Calculated properties

Compound & Symmetry & Method & Result \\
\hline
Eu3(AsO4)2 & R-3m & GGA-PBEsol & non-f band gap (PBEsol, valence from the Hubbard-I limit) 4.0 eV \\
KCuO & Cmcm & r2SCAN meta-GGA & ΔHf -1.07 eV per atom \\